compound & theory & result \\
\hline
BL Mg2Tl2Se5 & r2SCAN+rVV10 & interlayer normal stiffness 40.3 GPa/nm; tangential stiffness 8.76 GPa/nm; z_min(upper-layer nuclei) − z_max(lower-layer nuclei) 3.01 Å \\
Au(111) on top of MgAu(110), fit 4 & r2SCAN+rVV10 & work of interfacial separation 2.30 J/m^2; smallest cross-interface atomic separation 2.60 Å; contact potential difference V_CPD 1.07 eV \\
InAs/GaAsSb (Sb content 68.75%) interface grown on InP(001) & HSE06 with spin–orbit coupling & conduction band offset (GaAs0.3125Sb0.6875 relative to InAs) 0.753 eV; valence band offset (InAs relative to GaAs0.3125Sb0.6875) -0.419 eV; computed bandgap of InAs 0.319 eV; computed bandgap of GaAs0.3125Sb0.6875 0.652 eV \\
SrTe(100) on top of Sr4As2O(001), fit 2 & r2SCAN+rVV10 & work of interfacial separation 0.391 J/m^2; smallest cross-interface atomic separation 3.29 Å; interface dipole potential step ΔV 0.290 eV \\